| Compound | Space group | Method | Energy spacing of the two uppermost valence bands [eV] |
|---|---|---|---|
| KInMo2O8 | Pnma, no. 62 | r2SCAN | 0.00 |
| SrYAuTe3 | Pnma, no. 62 | r2SCAN+rVV10 | 0.04 |
| CaCuN | C2/c | r2SCAN | 0.07 |
| Mg3BN3 | P6_3/m, no. 176 | r2SCAN | 0.09 |